DFT results

Crystal	Symmetry	System	Method	Remark	Conduction-band effective mass [m_0]
ScCuV2O7	C2	-	PBEsol+U	doubtful	1.71
Li3MoO3Br3	R3	-	GGA-PBEsol	-	1.92
ordered Hg0.2Zn0.8S0.4Te0.6	Cm, no. 8	-	GGA-PBEsol	-	0.08
Cd4In2AsPN8	Pm, no. 6	at the lattice parameters of Zn4In2AsPN8	r²SCAN	-	0.22